DFT results

DFT (LDA) gives As substituting for Ga in MnGaGe [P4/nmm] (1 in 8) a DOS near E<sub>F</sub> (about ±0.4 eV) of 0.679 states/eV per atom, a spin polarisation near the Fermi level of -41.48 %, a net μ<sub>spin</sub> per cell of 9.983 Bohr magnetons and a largest atomic spin magnetic moment of 1.451 Bohr magnetons.

DFT-HSE06 predicts that lithium substituting for silicon in X1-Lu<sub>2</sub>O<sub>5</sub>Si (1 of 4 replaced) has an energy of substitution of 9.87 eV.

PET-MAD-S 1.6 (machine-learned potential) predicts that a neutral N interstitial in TaNb7 [I4/mmm] (32-atom cell, Ta-rich) has a defect formation enthalpy ΔH<sub>f</sub> of -2.69 eV.

DFT-PBEsol predicts that rhombohedral Sb<sub>3</sub>Te<sub>2</sub>(10-11) surface [R-3m] (slab thickness = 10.9 Å) has a workfunction of 4.63 eV.

DFT (LDA) predicts that tetragonal ordered Hg<sub>0.75</sub>Zn<sub>0.25</sub>Se(100) surface [I-42m] (slab thickness = 12.0 Å) has an ionisation energy of 5.87 eV.

DFT-r2SCAN gives neutral argon at an interstitial site in tetragonal La-Rh-Ga compound LaRhGa<sub>6</sub> [P4/mmm] (32-atom supercell) a DOS near E<sub>F</sub> (about ±0.4 eV) of 0.298 states/eV per atom.

r²SCAN+D3(BJ)+SOC predicts that aluminum substituting for gallium in orthorhombic Ti-Pt-Ga compound TiPt<sub>2</sub>Ga [Pmmn] (1 of 8 replaced) (remark: doubtful: it includes the strain energy of another functional's geometry) has an energy of substitution of -0.63 eV.

DFT-r2SCAN gives bismuth substituting for silicon in MgO<sub>3</sub>Si post-perovskite [Cmcm] (25% Bi substitution) a net μ<sub>spin</sub> per cell of 1 Bohr magnetons and a largest atomic spin magnetic moment of 0.420 Bohr magnetons.